Simulation summary

Task: estimate the v2-sregTM result for V2MoO6(100) surface (P4_2/mnm) (9.3 Å thick film) (remark: doubtful).
Answer: magnetization M 0.1 μ_B/atom

Q: What does SCAN give for ordered Ba0.5Sr0.5RuO3 (Imm2)?
A: The magnetization M is 0.0 μ_B/atom.

Q: What does HSE06 give for BaMn3As3 (P6_3/m)?
A: The magnetization M is 1.4 μ_B/atom.

Q: What does HSE12s give for trirutile WV2O6(100) surface (4.6 Å thick film)?
A: The magnetization M is 0.4 μ_B/atom.

Q: What does r2SCAN give for Cu2NiO3(010) surface (Pmmn) (18.7 Å thick film) (remark: not the ground state)?
A: The magnetization M is 0.5 μ_B/atom.

Task: estimate the PBEsol+U result for ErZn2 (Imma).
Answer: magnetization M 1.0 μ_B/atom

Q: What does HSE06 give for FePt2(001) surface (I4/mmm) (11.3 Å thick film)?
A: The magnetization M is 1.4 μ_B/atom.

Task: estimate the r2SCAN+rVV10 result for In2MnZr2S6(010) surface (C2/m) (5.4 Å thick film) (remark: not the ground state).
Answer: magnetization M 0.5 μ_B/atom

Task: estimate the PBEsol result for MnPdCo5Ni (Amm2).
Answer: magnetization M 1.5 μ_B/atom

Task: estimate the r2SCAN result for FeCo5(110) surface (P4/mmm) (10.4 Å thick film).
Answer: magnetization M 2.0 μ_B/atom

Task: estimate the PBEsol result for BaV2CoO8(10-10) surface (P-3) (8.9 Å thick film).
Answer: magnetization M 0.1 μ_B/atom

Q: What does PBEsol give for orthorhombic LuFeO3?
A: The magnetization M is 0.5 μ_B/atom.
Measurements on LuFeO3 (Pnma) find a saturation moment per atom of 0.0108 μB (orthoferrite, in a saturating field, weak ferromagnetic moment of canted antiferromagnet).